Calculated properties

* VZrAs2Cl2 [No. 6], ultrathin sheet, 2 layers: PBE+D3(BJ) average nearest-neighbor distance ⟨d_NN⟩ 2.499 angstrom, geometric thickness (center to center of the outermost atoms) 9.329 angstrom, mean spacing of neighbouring layers 6.061 angstrom
* γ-CuBr [F-43m], (110) surface, 4.0 Å film: DFT-PBEsol average nearest-neighbor distance ⟨d_NN⟩ 2.343 angstrom, z_max − z_min of the slab's atomic positions 2.327 angstrom, minimum distance between any two atoms 2.343 angstrom
* ZrNb3C4 [R-3m], (11-20) surface, 8.0 Å film: DFT-PBE average nearest-neighbor distance ⟨d_NN⟩ 2.159 angstrom, z_max − z_min of the slab's atomic positions 6.374 angstrom, minimum distance between any two atoms 2.080 angstrom
* Cu5PtCo (010) [No. 8], 6.5 Å film: DFT-PBEsol average nearest-neighbor distance ⟨d_NN⟩ 2.430 angstrom, z_max − z_min of the slab's atomic positions 5.184 angstrom, minimum distance between any two atoms 2.282 angstrom
* MoSiC2 [R3m], (11-20) surface, 6.2 Å film: DFT-PBE average nearest-neighbor distance ⟨d_NN⟩ 1.885 angstrom, z_max − z_min of the slab's atomic positions 4.855 angstrom, minimum distance between any two atoms 1.816 angstrom
* Ag2Li (001) [No. 10], 13.8 Å film: DFT-PBEsol average nearest-neighbor distance ⟨d_NN⟩ 2.761 angstrom, z_max − z_min of the slab's atomic positions 11.72 angstrom, minimum distance between any two atoms 2.721 angstrom
* TiHf2C3 (001) [No. 139], 13.5 Å film: DFT-r2SCAN average nearest-neighbor distance ⟨d_NN⟩ 2.191 angstrom, z_max − z_min of the slab's atomic positions 11.23 angstrom, minimum distance between any two atoms 2.153 angstrom
* PtBaSi3 (100) [No. 107], 6.6 Å film: DFT-r2SCAN average nearest-neighbor distance ⟨d_NN⟩ 2.624 angstrom, z_max − z_min of the slab's atomic positions 4.783 angstrom, minimum distance between any two atoms 2.372 angstrom
* γ-triphosphorus pentanitride (100), 3.9 Å film: DFT-r2SCAN average nearest-neighbor distance ⟨d_NN⟩ 1.556 angstrom, z_max − z_min of the slab's atomic positions 2.846 angstrom, minimum distance between any two atoms 1.135 angstrom
* HgSb4 (001) [No. 14], 9.5 Å film: DFT-PBE average nearest-neighbor distance ⟨d_NN⟩ 2.888 angstrom, z_max − z_min of the slab's atomic positions 7.072 angstrom, minimum distance between any two atoms 2.825 angstrom
* PtPdGe2 [Pmn21], (100) surface, 3.6 Å film: DFT-PBEsol average nearest-neighbor distance ⟨d_NN⟩ 2.515 angstrom, z_max − z_min of the slab's atomic positions 2.773 angstrom, minimum distance between any two atoms 2.515 angstrom
* TaTiC2 (110) [No. 123], 8.8 Å film: DFT-PBE average nearest-neighbor distance ⟨d_NN⟩ 2.133 angstrom, z_max − z_min of the slab's atomic positions 6.715 angstrom, minimum distance between any two atoms 2.057 angstrom
* Bi2Mg2Sr (11-20) [No. 164], 9.6 Å film: DFT-PBEsol average nearest-neighbor distance ⟨d_NN⟩ 2.981 angstrom, z_max − z_min of the slab's atomic positions 7.549 angstrom, minimum distance between any two atoms 2.877 angstrom
* PtSTe (11-20) [No. 156], 9.6 Å film: DFT-PBEsol average nearest-neighbor distance ⟨d_NN⟩ 2.433 angstrom, z_max − z_min of the slab's atomic positions 7.916 angstrom, minimum distance between any two atoms 2.285 angstrom
* ZnBeSTe (11-20) [No. 160], 3.9 Å film: DFT-PBE average nearest-neighbor distance ⟨d_NN⟩ 2.197 angstrom, z_max − z_min of the slab's atomic positions 2.934 angstrom, minimum distance between any two atoms 2.010 angstrom
* Al2CS (11-20) [No. 156], 3.4 Å film: DFT-PBEsol average nearest-neighbor distance ⟨d_NN⟩ 1.959 angstrom, z_max − z_min of the slab's atomic positions 1.967 angstrom, minimum distance between any two atoms 1.855 angstrom
* NbTiO4 (010) [No. 65], 13.7 Å film: DFT-PBE average nearest-neighbor distance ⟨d_NN⟩ 1.961 angstrom, z_max − z_min of the slab's atomic positions 12.97 angstrom, minimum distance between any two atoms 1.826 angstrom
* VHfN2 (11-20) [No. 187], 4.4 Å film: DFT-PBEsol average nearest-neighbor distance ⟨d_NN⟩ 1.932 angstrom, z_max − z_min of the slab's atomic positions 2.968 angstrom, minimum distance between any two atoms 1.852 angstrom
* Al2InTlBr8 [No. 2], ultrathin sheet, 2 layers: rev-vdW-DF2 average nearest-neighbor distance ⟨d_NN⟩ 2.624 angstrom, geometric thickness (center to center of the outermost atoms) 8.857 angstrom, mean spacing of neighbouring layers 5.728 angstrom
* MoNbN2 (11-20) [No. 187], 5.9 Å film: DFT-PBEsol average nearest-neighbor distance ⟨d_NN⟩ 2.065 angstrom, z_max − z_min of the slab's atomic positions 4.345 angstrom, minimum distance between any two atoms 2.019 angstrom
* HgY (110) [No. 221], 7.8 Å film: DFT-r2SCAN average nearest-neighbor distance ⟨d_NN⟩ 3.180 angstrom, z_max − z_min of the slab's atomic positions 5.216 angstrom, minimum distance between any two atoms 3.160 angstrom
* rhombohedral bismuth (11-20) [No. 166], 18.1 Å film: DFT-PBEsol average nearest-neighbor distance ⟨d_NN⟩ 2.999 angstrom, z_max − z_min of the slab's atomic positions 15.40 angstrom, minimum distance between any two atoms 2.954 angstrom
* SnGeSSe (11-20) [No. 160], 8.0 Å film: DFT-r2SCAN average nearest-neighbor distance ⟨d_NN⟩ 2.550 angstrom, z_max − z_min of the slab's atomic positions 6.331 angstrom, minimum distance between any two atoms 2.505 angstrom
* body-centered cubic molybdenum (001), 4.7 Å film: DFT-PBEsol average nearest-neighbor distance ⟨d_NN⟩ 2.645 angstrom, z_max − z_min of the slab's atomic positions 2.892 angstrom, minimum distance between any two atoms 2.645 angstrom